DFT results

Crystal, Symmetry, Case, Functional, Remark, Result
"reaction SiH₂F(a) → SiH₂(a) + F(a) on δ-Ni₂Si(100), Ni termination, b < a < c axis convention", -, -, r²SCAN+rVV10//rev-vdW-DF2, not checked against measurements, "surface reaction energy ΔE, each adsorbate in its own cell 1.09 eV"
beta-Si₃N₄, -, "Re incorporated on the Si sublattice, net spin 1 μB at charge -4 and 2 μB at charge -5, in a metastable form at charge -5", DD-r²SCAN, "one charge is never the lowest (negative U); an unsure charge correction; such barriers missed their lab check, and real ones can be far lower", "classical electron trapping barrier from configuration-coordinate potential energy curves, defect charge -4 before capture 0.08 eV; activation barrier for capture of an electron at charge -4, Marcus model 0.05 eV"
interstitial fluorine in amorphous indium gallium zinc oxide (In:Ga:Zn = 2:2:1), -, "mean over sites, Fermi level at the conduction band minimum, against ½F2", HISS, a learned potential made the glass; not checked against measurements, ΔEf (charge -1) -3.85 eV
"SiH3(NMe2) adsorbed on bare α-quartz SiO2(0001), closed by siloxane bridges", -, "coverage 0.70 per nm², intact", RPBE-D3//r²SCAN+rVV10, not checked against measurements, ΔE_ads (negative means binding) -0.42 eV
pair of neutral Sc and Au atoms in vacuum, -, "lowest electronic state found, relative to the separate atoms", scalar-relativistic Hartree-Fock, not checked against measurements, V(r = 1.3 Å) 43.70 eV; V(r = 1.4 Å) 29.16 eV; V(r = 1.5 Å) 19.61 eV; V(r = 1.6 Å) 13.17 eV; V(r = 1.8 Å) 5.550 eV; V(r = 2 Å) 1.803 eV
bond scission in MoO₂(NH₂)Cl* to give MoO₂Cl* and NH₂* on a β-Mo₂N(001) slab terminated by Mo and N atoms, -, -, rev-vdW-DF2, -, "dTS(Mo-N), breaking bond 2.98 angstrom; imaginary frequency of the transition state (magnitude, rigid slab) 203 cm⁻¹; net adsorbate charge at the transition state from Bader analysis -1.57 e; ZPE correction to Ea,fwd -0.04 eV"
AlSb, "F4̄3m, #216", "Hf incorporated on the Al sublattice, with chemical potentials relative to the elements of 0 eV for Hf and 0 eV for Al", r²SCAN+rVV10 with HSE06 band edges + a polaron self-interaction correction, not checked against measurements, E_form at the VBM (q = 0) 1.68 eV
amorphous InGaZnO4 (cooled at 3 K/ps), -, "H atom (of a hydroxyl; nearest O at 0.974 and 2.02 Å; its O has Ga at 1.88 Å (which has 4 O), Zn at 2.09 Å (4 O), Zn at 2.39 Å (4 O)) at interstitial H (charge +1; as a hydroxyl; nearest metals Zn at 2.6 Å, Ga at 2.6 Å, Zn at 2.7 Å, In at 2.8 Å and In at 3.2 Å)", LAK on r²SCAN geometries, "such values missed their lab check, which had only other elements; a learned potential made the glass; includes a lasting rearrangement of the glass", ²H quadrupole coupling constant C_Q 0.270 MHz; quadrupolar asymmetry 0.02
Se + Se system (two neutral atoms in free space), -, "lowest electronic state found, relative to the separate atoms", scalar-relativistic r²SCAN, not checked against measurements, V(r = 1.2 Å) 55.49 eV; V(r = 1.3 Å) 34.91 eV; V(r = 1.4 Å) 20.96 eV; V(r = 1.5 Å) 11.60 eV; V(r = 1.6 Å) 5.395 eV; V(r = 1.8 Å) -1.141 eV
diamond cubic Si, -, F in an interstitial position, r²SCAN with HSE06 band edges, a lower state may be missing, (+1/-1) defect level above the top of the valence band 0.79 eV; (+1/-1) defect level below the bottom of the conduction band 0.35 eV
elementary step AlF₂I* → AlFI* + F* at the Al/Co-terminated (110) surface of CoAl, -, -, rev-vdW-DF2, this method missed its lab check; a pose with a barely broken bond is lower, forward activation barrier from the adsorbed reactant 0.62 eV
4H-SiC, P63mc, "Rh on Si's site, 4H polytype, hexagonal (h) Si site, charge +1, no free-carrier scattering, 1e20 defects/cm³, 300 K, relaxation-time approximation", PBEsol (partly with r²SCAN force constants) + T-matrix and Boltzmann transport, "the same calculation in r2SCAN missed its lab check on dopants that give free carriers; the defect's scattering is probably a little low; from a small supercell, whose images affect the defect strongly", ν at 50% cumulative κL 2.6 THz; phonon MFP Λ at κ_cum/κL = 50% 880 nm
ZrSi₂, "Cmcm, #63", 0.2 at.% excess Zr, PBEsol + transition-state theory with r²SCAN vibrations, the same calculation in r2SCAN missed its lab check on diffusion in compounds; a lower path may exist, "activation energy for net-transport (non-tracer) diffusion of whole formula units along the b axis at 300 °C 2.44 eV; log10 Db of whole formula units (Db in cm²/s, net transport along b, not tracer) at 100 °C -37.3; log10 Db of whole formula units (Db in cm²/s, net transport along b, not tracer) at 300 °C -25.6; log10 Db of whole formula units (Db in cm²/s, net transport along b, not tracer) at 400 °C -22.5"
Pt adatom on a free-standing 1H-WSe₂ monolayer containing a single top-layer Se vacancy, -, -, r²SCAN+rVV10, not checked against measurements, "crossing barrier from the upper face to the lower face, with the landed adatom as initial state 5.01 eV; bottom-to-top penetration barrier (Eb) from the as-landed adsorbed state 1.56 eV"
TiBr₂ on N/Ti-terminated TiN(100), -, -, r²SCAN+rVV10//rev-vdW-DF2, the same calculation in rev-vdW-DF2 missed its lab check, "formation energy (reference species: Ti(s), HBr(g), H₂(g)) -4.24 eV"
SiF₄ adsorbed on the clean AlN(101̄0) surface, -, "coverage 1.08 per nm², reacted: split into SiF3 (on Al and N) and F (on Al), 1 Si-F bond opened", RPBE-D3//r²SCAN+rVV10, not checked against measurements; other products may be lower, reactive adsorption energy from the gas (negative if exothermic) -3.24 eV
the reaction NH* + O* → OH* + N* on Ru(0001), -, -, harmonic transition-state theory on RPBE//rev-vdW-DF2, -, "lg(kf/s⁻¹) at 200 °C, site-normalised, unit coverages -3.2; lg(kf/s⁻¹) at 300 °C, site-normalised, unit coverages -0.3; lg(kf/s⁻¹) at 400 °C, site-normalised, unit coverages 1.7; log10 of the reverse rate constant in s⁻¹ at 300 °C, per site at unit coverages 3.5"
HfSiO₄, "I4₁/amd, #141", "N incorporated on the O sublattice adjacent to H in an interstitial position, charge 0, C1 symmetry, local vibrational mode: the 3rd highest of 3, a bend or wag of H across its bond to N, in a phonon gap", RPBE at r²SCAN's lattice, "its lab check passed, but had no case like this", vibrational frequency in the harmonic approximation 776 cm⁻¹
"HfO₂(1̄11) (monoclinic, hydroxylated, terminal OH 2.3/nm², bridging OH 2.3/nm²)", -, "gain peak (mostly the bend of CH bonded to two C; the highest in wavenumber of 3 such) in the infrared difference spectrum (after less before, reacting groups only, field normal to the surface, 20 cm-1 line width) of the step OH* + aniline → NHPh* + H2O, 1.3 nm² cell", r²SCAN+rVV10, not checked against measurements; the product may have lower forms, "IR intensity gain per cell, expressed as a single line of equal peak height 17 km/mol"
cubic BAs, "F4̄3m, #216", "N in an interstitial position, charge +1, no free-carrier scattering", PBEsol (partly with r²SCAN force constants) + T-matrix and Boltzmann transport, "the same calculation in r2SCAN missed its lab check on dopants that give free carriers; from a small supercell, whose images affect the defect strongly; rough, as an atom is too loosely held to be harmonic; rough, as its distortion may be an artifact of one k-point", "lattice thermal conductivity at room temperature for a defect concentration of 1 × 10¹⁷ cm⁻³ 1230 W/m-K; κ_lat(300 K) at a defect concentration of 1×10¹⁸ cm⁻³ 1060 W/m-K; κL at room temperature with 1 × 10¹⁹ defects/cm³ 506 W/m-K; phonon thermal conductivity at room temperature and a defect density of 1 × 10²⁰ cm⁻³ 134 W/m-K; kL (300 K, defect conc. 1e21 cm⁻³) 40.8 W/m-K"
gas-phase reaction Te(NHtBu)2 → Te(NHtBu) + NHtBu, -, -, a collision-limit estimate on ωB97M-V//PBE0-D3(BJ), not checked against measurements, "maximum possible log10 k∞ at 200 °C, k∞ in s⁻¹ -1.7; maximum possible log10 k∞ at 300 °C, k∞ in s⁻¹ 2.3; maximum possible log10 k∞ at 400 °C, k∞ in s⁻¹ 5.1"
wurtzite AlN with Sc on 41.7% of the cation sites, -, "(0001) film at -3% biaxial strain, one quasi-random Al28Sc20N48 cell, lowest unconstrained path found for polarization reversal in 48 formula units", LDA, not checked against measurements, ferroelectric switching barrier 70.6 meV per formula unit
gaseous ZrCl2(NEt2)⁺, -, "rearranged, cation of: dichloro(diethylamido)zirconium", ωB97M-V//ωB97X-D3(BJ), -, 2S+1 (ground state) 1
"interstitial Ni atom in amorphous hydrogenated silicon carbonitride, a-SiCN:H, containing 39 at.% H", -, "charge +3, Fermi level at mid-gap, mean over cells' lowest sites", DD-PBE0 on r²SCAN geometries, not checked against measurements; the glass is a bond-switching model; charge or spin leaves the guest in some cells; an electronic state is unsure; the glass settled further in some cells; this method may prefer other sites, incorporation energy relative to an isolated Ni atom 3.18 eV
Cu_4 cluster on monolayer MoS₂, -, lowest flat-lying form, r²SCAN+rVV10, -, minimum intra-cluster Cu-Cu bond length 2.27 angstrom; d_min(S_surf) 2.18 angstrom; total Bader charge of the cluster 0.61 e; sum of the Hirshfeld spin moments of the cluster atoms 0.0 μ_B; adhesion energy relative to the free cluster frozen in its supported geometry (positive = bound) 2.91 eV
bare C54-TiSi2(001), -, "reaction Mo(NtBu)2(NMe2)2 → Mo(NtBu)(NMe2)2* + NtBu* (Mo(NtBu)2(NMe2)2 = bis(tert-butylimido)bis(dimethylamido)molybdenum), 1.57 nm² cell, gas at 10 Pa", transition-state theory on r²SCAN+rVV10, this method missed its lab check on sticking probabilities; a lower path may exist; includes a rearrangement of the surface; other bonds change too; the adsorbed molecule has a nearly broken bond; the slab has a lower form; with estimated vibrations, "log10 of the net turnover frequency in s⁻¹ at 150 °C, neglecting competing reactions 4.2; log10 of the net turnover frequency in s⁻¹ at 250 °C, neglecting competing reactions 4.1; log10 of the net turnover frequency in s⁻¹ at 350 °C, neglecting competing reactions 4.1; log10 of the net turnover frequency in s⁻¹ at 450 °C, neglecting competing reactions 4.0"
gas-phase dissociative ionization e⁻ + Ta(iPr)F4 → Ta(iPr)F3 + F⁺ + 2 e⁻, -, -, r²SCAN-D4//ωB97X-D3(BJ), not checked against measurements, reaction threshold energy from thermochemistry at 0 K 23.66 eV
B in place of one Al atom 5.4 Å below the Al-terminated Al3Ti(110) surface, -, -, r²SCAN+rVV10 on rescaled rev-vdW-DF2 geometries, the same calculation in rev-vdW-DF2 missed its lab check on pure metals, "substitution energy of B for Al (B referenced to gas-phase BH₃ minus 3/2 H₂, Al to solid Al) 1.11 eV"
O_B–H_ad complex in free-standing monolayer h-BN, -, -, r²SCAN+rVV10 + SOC, the electrons may not be bound; such values missed their lab check, "(-1/-2) defect level above the top of the valence band 5.88 eV; Fermi-level position of the -1/-2 charge-state transition, with the vacuum level as zero -0.17 eV"
gas-phase dissociative electron attachment e⁻ + BiMe3 → BiMe2 + CH3⁻, -, -, CCSD(T)//ωB97X-D3(BJ), not checked against measurements, reaction threshold energy from thermochemistry at 0 K 2.09 eV
anion-substituted WZ GaN ([As] = 2.08% of anions), -, "stress-free, Ga48N47As cell, single domain", r²SCAN+rVV10, -, e33^clamped-ion -0.87 C m⁻²; e33^int 1.62 C m⁻²; clamped-ion elastic constant C33 455 GPa
gaseous SnCl3(acac)⁺, -, "doublet, cation of: (acetylacetonato)trichlorotin", ωB97X-D3(BJ), -, Sn Hirshfeld charge 0.64 e; lowest Hirshfeld (stockholder) charge at any one chlorine centre -0.12 e; maximum Cl partial atomic charge (Hirshfeld) -0.09 e; acac ligand charge (Hirshfeld) 0.66 e; Hirshfeld spin population on the Sn atom 0.01; unpaired spin population on each chlorine from Hirshfeld analysis 0.00